- Sn-doped Σ3 (112)[1$\bar{1}$0] symmetric tilt grain boundary in bcc W, W substitutional site, 1.4 Å off the boundary plane, 1 solute/0.74 nm²: r²SCAN (remark: this method missed its lab check) dopant or impurity segregation energy, bulk W substitutional site as zero (negative if trapped) -0.46 eV